DFT results

At the r2SCAN+rVV10 level, BaCdSbF in #129 shows an effective hole mass parallel to the ab plane of 0.31 m_0. At the r2SCAN+rVV10 level, C12H16Br2CuN4O2 in #2 shows a hole effective mass m_h* at 6° from [100] of 1.3 m_0 and an effective mass of holes at 7° to the ac-plane normal of 8.4 m_0. According to r2SCAN+rVV10, Ba4SnS5 in #79 has an effective hole mass parallel to the ab plane of 16 m_0 and a m_h* along c of 0.47 m_0. According to r2SCAN+U+rVV10, CrIrCl6 in #5 has a m*_h (15° off [10−1]) of 2.5 m_0, a hole effective mass along the b axis of 3.5 m_0 and a m*_h (16° off [101]) of 3.6 m_0. According to r2SCAN+rVV10, CdInGaTe2Se2 in #5 has a hole effective mass m_h* at 2° from [100] of 0.18 m_0, a hole effective mass along the b axis of 0.81 m_0 and an effective hole mass along a direction tilted 2° from the normal to the a–b plane of 2.8 m_0. At the DFT (r2SCAN) level, PrP3O9·3H2O in #174 shows an effective hole mass parallel to the ab plane of 15 m_0 and a m_h* along c of 15 m_0. At the DFT (r2SCAN) level, Ca2AgP in #11 shows an effective mass of holes at 5° to the bc-plane normal of 0.34 m_0, a m_h at 5° to [001] of 0.44 m_0 and a hole effective mass along the b axis of 2.0 m_0. According to r2SCAN+U+rVV10, Rb3Mn2Br7 in I4/mmm has an effective hole mass parallel to the ab plane of 4.5 m_0 and a m_h* along c of 3.2 m_0. According to r2SCAN+rVV10, CsAg2PSe4 in #23 has a hole effective mass along the b axis of 0.39 m_0, a m_h* along c of 0.50 m_0 and a m_h* along a of 0.52 m_0. According to r2SCAN+rVV10, Rb3PrBi2Se6 in #12 has a m_h* along a of 0.75 m_0, a hole effective mass along the b axis of 0.80 m_0 and an effective mass of holes along c* of 21 m_0. At the r2SCAN+rVV10 level, RbInOSe in #26 shows a m_h* along c of 0.66 m_0, a m_h* along a of 2.9 m_0 and a hole effective mass along the b axis of 24 m_0. According to r2SCAN+U, Mn2Nb2O7 in #12 has a hole effective mass along the b axis of 2.9 m_0 and a hole effective mass m_h* at 2° from [100] of 7.6 m_0.